DFT results

formula; symmetry; functional; result
MnAgKBr5; C2/c, no. 15; r²SCAN+U+rVV10; volume 31.0 Å³/atom
Fe2B2O5; P-1, no. 2; r²SCAN+U shifted to the HSE06 gap; "refractive index at 589 nm (at 30° from a) 1.75; refractive index at 589 nm (at 45° from b) 1.82; refractive index at 589 nm (at 51° from c) 1.85"
IrPtIn2; P4/mmm; DFT (r2SCAN); "interband ε2 (3 eV) 12; interband ε2 (5 eV) 8.3"
FeIr6Ga; P4/mmm; DFT (r2SCAN); states at Fermi level with spin-orbit coupling 0.90 per eV per atom